Computed values

| Crystal | Case | Functional | Remark | Shortest interfacial N–Mo bond, adsorbate N to surface Mo [angstrom] | Adsorbate N–H bond length [angstrom] |
|---|---|---|---|---|---|
| NH2 on acac-precovered Mo(110) (2.3 acac/nm²) | 1.75 nm² cell, acac: acetylacetonate | rev-vdW-DF2 | the layer rearranges into a lower form than its reference | 2.17 | 1.02 |